DFT results

| compound | space group | method | formation energy [eV/atom] |
|---|---|---|---|
| La2MgSiO6 | R-3 | r²SCAN | -3.44 |
| MnAl7Nb8O31F | Pm | r²SCAN | -3.03 |
| Li2TaGa | P4mm | r²SCAN | 0.01 |
| CeSc8Ge2S8 | P2/m | r²SCAN | -1.93 |
| CuMgAlS3 | C222_1 | HSE | -1.13 |
| Ta2Co2GeSi | P2_1/m | r²SCAN | -0.52 |
| Lu2YSiC | Cmcm | r²SCAN | -0.61 |
| Al16O3 | P3m1 | r²SCAN+rVV10 | -0.78 |